Crystal; System; Method; Remark; Oxygen-17 quadrupolar coupling C_Q [MHz]; Electric-field-gradient (EFG) asymmetry η
low-density amorphous structure of InGaZnO4 at 5.53 grams per cubic centimetre; "O atom (bonded to 1 In, 1 Ga and 1 Zn; 2.71 Å from the defect) at an O vacancy holding one H (charge +1; as H on metal; the missing O was bonded to 1 Ga and 2 Zn; nearest metals Zn at 2.1 Å, Ga at 2.2 Å, Zn at 2.5 Å, Zn at 3.3 Å and Ga at 3.8 Å)"; r2SCAN; "such values missed their lab check; a learned potential made the glass; includes a lasting rearrangement of the glass"; 5.52; 0.51